Task: estimate the DFT (PBEsol) result for the band of the symmetric C-H stretch of CH2 bonded to C and Ru (2 modes per cell) at the reacting site after the step O-H* + Ru(EtCp)(dmpd) → O-Ru(dmpd)* + EtCpH (dmpd = 2,4-dimethylpentadienyl) on α-cristobalite SiO2(101) with a single-silanol density of 4.9 nm⁻² (1.6 nm² cell) (remark: such values missed their lab check in r2SCAN+rVV10; the product may have lower forms).
Answer: harmonic vibrational frequency (intensity-weighted average) 2994 cm^-1

Task: estimate the HSE06 hybrid DFT result for a substitutional silver impurity at the titanium site in rutile titanium(IV) oxide [P42/mnm] (charge -2, spin 1/2, about C2h symmetry).
Answer: total spin-up minus spin-down population of the Ag atoms 0.54 electrons, total spin-up minus spin-down population of the O atoms 0.42 electrons and total spin-up minus spin-down population of the Ti atoms 0.04 electrons

Task: estimate the harmonic transition-state theory on r2SCAN+rVV10//rev-vdW-DF2 result for the reaction CHCHCHCHCHCH* → CHCHCHCHCCH* + H* on W(110) (remark: the same calculation in rev-vdW-DF2 missed its lab check on barriers).
Answer: log10(k_f/s⁻¹) at 200 °C 12.2, log10(k_f/s⁻¹) at 300 °C 12.3, log10(k_f/s⁻¹) at 400 °C 12.4 and log10 of the backward rate constant in site⁻¹ s⁻¹ at 300 °C and unit coverages 2.1

Q: What does HSE06 at r2SCAN's lattice give for a defect pair of a substitutional oxygen impurity at the nitrogen site and a nitrogen vacancy in wurtzite aluminium nitride (charge -2, Cs symmetry, atom: the defect's O, with 3 Al as neighbours)?
A: The highest single-atom vibrational wavenumber with all other atoms frozen is 626 cm^-1.

Q: What does r2SCAN+rVV10 give for the reaction Ga(NMe2)2* + F* + Ga(NMe2)3(g) → Ga(NMe2)3* + GaF(NMe2)2(g) at a top Ga atom (originally bonded to 3 N and 3 F) on GaN (0001) slab carrying 0.75 F per top Ga (1.40 nm² cell) (remark: not checked against measurements; a state may be metastable; includes a rearrangement of the surface; the polar slab has an unscreened field)?
A: The energy change on ligand uptake is 1.11 eV.

Q: What does r2SCAN meta-GGA give for an O atom (neighbours Zn at 1.91 Å (which has 4 O), In at 2.00 Å (4 O), In at 2.02 Å (5 O)) in a-In–Ga–Zn–O with cation ratio In:Ga:Zn = 5:1:3 (defect-free, quenched sample 5) (remark: not checked against measurements; a learned potential made the glass)?
A: The O 1s XPS binding energy shift (initial-state approximation) referenced to the mean of all O sites in the defect-free film is -0.38 eV.

Q: What does ωB97M-V//ωB97X-D3(BJ) give for the reactant complex of the gas-phase ligand exchange WH3Cl3 + AlH3 → WH4Cl2 + AlH2Cl (singlet) (remark: not checked against measurements)?
A: The enthalpy relative to the separated reactants at 298 K is -113.7 kJ/mol.

Task: estimate the HSE06 hybrid DFT result for interstitial oxygen near the interface between amorphous HfO2 and the underlying amorphous In2O3 (2.9 Å into the amorphous In2O3 from interface 2, bonded to 1 Hf + 2 In at charge +1, bonded to 4 In at charge -2) (remark: one site in one model; the glass itself may hold the carrier; the defect moves or rebonds away from this site; a charge may be bound only by the small cell; this method missed its lab check).
Answer: defect level (+1/0) above E_V of a-In2O3 1.08 eV, thermodynamic transition level (+1/0), energy below the conduction band minimum of amorphous In2O3 0.96 eV, defect level (+1/0) above E_V of a-HfO2 1.10 eV and thermodynamic transition level (+1/0), energy below the conduction band minimum of amorphous HfO2 4.45 eV